Calculated properties

When TiRu6P4 in P-6m2 is calculated with DFT (r2SCAN), the average DOS within approximately ±0.4 eV of the Fermi level is 0.400 states/eV per atom.
When tetragonal InPt2SrTi in No. 119 (at the lattice parameters of SrTiPt2Al) is calculated with rVV10, the average DOS within approximately ±0.2 eV of the Fermi level is 1.027 states/eV per atom.
When trigonal Ba2CdF6 in No. 164 is calculated with WC, the heat of formation is -3.24 eV per atom.
In the lab, BeSe (F-43m) shows a band gap of 4.2 eV. We ran HSE06+D3(BJ) on trigonal BeSe in No. 164 and found that its calculated bandgap energy is 3.80 eV.
When AgZn2AlSe4 in I-42m is calculated with MGGAC, the CBM effective mass is 0.19 m₀.
We ran DFT (r2SCAN) on tetragonal CdPbSe2 in No. 123 (remark: without LO-TO splitting) and found that its highest Γ-point phonon frequency is 118 cm-1.
We ran HSE06+D3 on NaAlP2Se6 in C2 and found that its volume per atom is 24.6 Å³ per atom.
When monoclinic GePt5 in No. 12 is calculated with HSE03, the average DOS within approximately ±0.2 eV of the Fermi level is 0.662 states/eV per atom.
We ran DFT (r2SCAN) on KNaLiAs in R3m and found that its calculated bandgap energy is 0.38 eV.
As measured, TiAl (γ, P4/mmm) has a shear modulus of 75.7 GPa (298 K) and a Young's modulus of 175 GPa. When γ-TiAl in P4/mmm is calculated with DFT (PBEsol), the average DOS within approximately ±0.2 eV of the Fermi level is 0.903 states/eV per atom, the average electron speed at the Fermi level is 3.688 10⁵ m/s, the Voigt–Reuss–Hill shear modulus is 73.08 GPa, the polycrystalline Young's modulus (Hill) is 182.4 GPa, the C11 is 210.9 GPa and the C12 is 61.25 GPa.
When rhombohedral Al4CdP4Se in No. 160 is calculated with r2SCAN+D3(BJ)-ATM, the volume per atom is 21.6 Å³ per atom.
When Nb5RuCN5 in P3m1 is calculated with DFT (PBEsol), the lowest optical phonon frequency at Γ (imaginary shown as negative) is -169.3 cm-1.
We ran rVV10 on orthorhombic Br3H2ITl2 in No. 42 and found that its volume per atom is 29.3 Å³ per atom.
We ran optPBE-vdW on rhombohedral BaF6Sn in No. 166 and found that its volume per atom is 15.7 Å³ per atom.
We ran hybrid DFT (HSE06) on Ba2SrCu3O6 in C2/m (+2.4% biaxial strain in the (100) plane, other dimensions held) and found that its average DOS within approximately ±0.4 eV of the Fermi level is 0.155 states/eV per atom, its elastic strain energy is 13.85 meV per atom and its mean in-plane stress σ∥ (positive = tensile) is 6.020 GPa.
We ran DFT (PBEsol) on monoclinic O4ScY in No. 8 ((010) plane strained biaxially by +2%, remaining dimensions unchanged) (remark: without LO-TO splitting) and found that its highest Γ-point phonon frequency is 882 cm-1.
When tetradymite-type Hf2PTe2 in R-3m is calculated with r2SCAN+D3(BJ), the lowest optical phonon frequency at Γ (imaginary shown as negative) is 67.91 cm-1.
When tetragonal Ba2RuS6Sr in No. 87 is calculated with DFT (r2SCAN), the volume per atom is 24.9 Å³ per atom.
When orthorhombic CoLa2MnSi6 in No. 38 is calculated with MGGAC, the average DOS within approximately ±0.2 eV of the Fermi level is 0.404 states/eV per atom.
When tetragonal CdI4Li2 in No. 121 is calculated with LDA+SOC (remark: without LO-TO splitting), the highest Γ-point phonon frequency is 325 cm-1.
When Cs2SiAsP in Ima2 is calculated with DFT (r2SCAN), the mean electronic dielectric constant ε∞ is 5.288 and the directionally averaged long-wavelength refractive index is 2.300.
When 4Hb-TaS2 in P63/mmc (+1% biaxial strain in the (0001) plane, other dimensions held) is calculated with optB88-vdW, the calculated bandgap energy is 0.00 eV.
We ran GFN1-xTB (tight binding) on tetragonal Ge6SiSn in No. 82 ((001) plane strained biaxially by +3%) and found that its elastic strain energy is 13.23 meV per atom and its mean in-plane stress σ∥ (positive = tensile) is 2.782 GPa.
When rhombohedral GaIn3Se4 in No. 160 (-1.6% strain applied along the [11-20] axis) is calculated with rVV10, the elastic strain energy is 1.301 meV per atom and the stress along the uniaxial loading direction (positive for tension) is -0.897 GPa.
When tetragonal Ca2F2FeO2 in No. 139 is calculated with PET-OMat-S (machine-learned potential), the lowest optical phonon frequency at Γ (imaginary shown as negative) is 134.0 cm-1.
When tetragonal MgSe4SiTl2 in No. 121 is calculated with hybrid DFT (HSE06), the volume per atom is 27.3 Å³ per atom.
We ran HSEsol+SOC on tetragonal As2La2O2PdZn in No. 115 (-0.8% strain applied along the [100] axis) and found that its average DOS within approximately ±0.2 eV of the Fermi level is 0.320 states/eV per atom, its elastic strain energy is 0.406 meV per atom and its stress along the uniaxial loading direction (positive for tension) is -0.940 GPa.
As measured, GaP0.8As0.2 (alloy, F-43m) has a smallest direct gap of 2.44 eV (polycrystal, 1e+17 carriers per cm³, 300 K, electroreflectance). We ran hybrid DFT (HSE06) on Ga5P4As in I-4m2 and found that its calculated minimum direct band gap is 2.194 eV.
We ran PET-OMat-S (machine-learned potential) on tetragonal Al4Cu2MoNb in No. 115 and found that its volume per atom is 14.8 Å³ per atom.
We ran mTASK on orthorhombic InO3Sc in No. 74 and found that its hole effective mass (harmonic mean over directions) is 1.240 m₀.
We ran DFT (PBEsol) on rhombohedral C5Mo2Si2Ti in No. 160 ((0001) plane strained biaxially by -2%) and found that its average DOS within approximately ±0.2 eV of the Fermi level is 0.442 states/eV per atom, its elastic strain energy is 11.23 meV per atom and its mean in-plane stress σ∥ (positive = tensile) is -7.739 GPa.
We ran PET-OMAD-S (machine-learned potential) on Cs4IF3 in Pm-3m and found that its θD from elastic constants is 139.1 K.